Calculated properties

[r²SCAN] Mo3Se4S2 [Cmcm]: ΔE for Se(s) release = 1.13 eV/atom, mass of selenium liberated in step 1 relative to initial sample mass = 47.3 %
[r²SCAN+rVV10] cubic Cs3PS4 [I-43m]: density ρ = 3.34 g cm⁻³, signed distance to the hull of all other phases (positive above) = 94 meV per atom, atomisation energy per atom = 3.43 eV/atom